Simulation summary

formula & symmetry & method & computed smallest valence-to-conduction band gap at the same k-point [eV] \\
\hline
normal spinel magnesium orthotitanate & Fd$\bar{3}$m & HSE06 & 6.256 \\